{"compound": "zinc blende SiC", "system": "Ta substitutional on C, charge state +3, off-site Ta (interstitial–vacancy-like), free-carrier scattering neglected, defect concentration 1×10²⁰ cm⁻³", "method": "HSE06 (partly with r2SCAN force constants) + T-matrix and Boltzmann transport", "remark": "the same calculation in r2SCAN missed its lab check on dopants that give free carriers; the defect's scattering is probably a little low", "average rate of phonon scattering by defects at 2 THz [ns⁻¹]": 5.0, "average rate of phonon scattering by defects at 3 THz [ns⁻¹]": 110, "average rate of phonon scattering by defects at 4 THz [ns⁻¹]": 600, "average rate of phonon scattering by defects at 6 THz [ns⁻¹]": 330, "average rate of phonon scattering by defects at 8 THz [ns⁻¹]": 240, "average rate of phonon scattering by defects at 12 THz [ns⁻¹]": 230}